| compound | symmetry | theory | result |
|---|---|---|---|
| monoclinic Ti₁₆O₃₁ | Cm | PBEsol+U | high-frequency dielectric constant 6.46; lowest optical phonon frequency 86 cm-1; maximum phonon frequency ω_max at Γ (with NAC) 867 cm-1; largest principal Born effective charge of Ti 7.41 e; largest principal refractive index 2.68 |
| cubic BaSrGaNbO₆ | F4̄3m | PBE0 | high-frequency dielectric constant 4.28; min ω_opt(Γ) 80 cm-1; maximum phonon frequency ω_max at Γ (with NAC) 827 cm-1 |
| Hg₂Ta₂O₇ pyrochlore | - | HSE06 | high-frequency dielectric constant 5.44; min ω_opt(Γ) 43 cm-1; maximum phonon frequency ω_max at Γ (with NAC) 917 cm-1 |
| monoclinic K₂AgAuS₂ | P2₁/c | r2SCANh | high-frequency dielectric constant 3.64; min ω_opt(Γ) 22 cm-1; maximum phonon frequency ω_max at Γ (with NAC) 352 cm-1 |
| KLaMn2O6 | Fm-3m | HSE06, on the structure from r2SCAN+U | high-frequency dielectric constant 7.52 |
| Cu5O2(AsO4)2 | P-1 | HSE06, on the structure from r2SCAN+U | high-frequency dielectric constant 3.91 |
| tetragonal NpWO₆ | P4 | HSE06, on the structure from r2SCAN+U | high-frequency dielectric constant 5.38 |
| tetragonal TiV₂O₆ | P4₂/mnm | HSE06, on the structure from r2SCAN+U | high-frequency dielectric constant 7.14 |
| monoclinic Sm₅TaMoO₁₂ | C2 | r²SCAN | high-frequency dielectric constant 4.46; lowest optical phonon frequency 74 cm-1; maximum phonon frequency ω_max at Γ (with NAC) 774 cm-1; largest principal refractive index 2.20; largest principal Born effective charge of Ta 6.75 e |
| monoclinic HBO₂ | P2₁ | r²SCAN | high-frequency dielectric constant 2.72; min ω_opt(Γ) 153 cm-1; maximum phonon frequency ω_max at Γ (with NAC) 3082 cm-1 |
| HfVF6 | Fm-3m | PBEsol+U | high-frequency dielectric constant 2.34; lowest optical phonon frequency 25 cm-1; maximum phonon frequency ω_max at Γ (with NAC) 650 cm-1; largest principal refractive index 1.53; largest principal Born effective charge of Hf 4.79 e |
| triclinic Nb₃V₅O₂₀ | P1 | r2SCAN+U | high-frequency dielectric constant 4.91; lowest optical phonon frequency 53 cm-1; maximum phonon frequency ω_max at Γ (with NAC) 1032 cm-1; largest principal refractive index 2.35; largest principal Born effective charge of V 9.50 e |